Calculated properties

1. a-In–Ga–Zn–O with cation ratio In:Ga:Zn = 5:1:3, In atom (neighbours O at 2.15, 2.16, 2.16, 2.19 and 2.29 Å; nearest metal In at 3.13 Å; 2.47 Å from the defect) at an O vacancy (charge +1; the missing O was bonded to 2 In, 1 Ga and 1 Zn; nearest metals Ga at 2.1 Å, In at 2.2 Å, In at 2.5 Å, Zn at 2.5 Å and In at 3.5 Å): LAK on r2SCAN geometries (remark: not checked against measurements; a learned potential made the glass; the structure isn't a minimum in HSE06; it may ionize in a larger cell; the isotropic part lacks core polarization; this form is never the stable one in HSE06) Fermi contact term for ¹¹⁵In 631 MHz, ¹¹⁵In HFCC (smallest-magnitude principal component) 611 MHz, ¹¹⁵In hyperfine interaction along the principal axis of second-strongest coupling 612 MHz, ¹¹⁵In hyperfine coupling tensor principal component (largest in magnitude) 671 MHz
2. scandium trialuminide in Pm-3m, vacancy-mediated nickel diffusion, on Al's site, paired with a vacancy of Al: optB86b-vdW on r2SCAN geometries (remark: the same calculation in r2SCAN missed its lab check) activation energy of diffusion at a fixed vacancy concentration 1.29 eV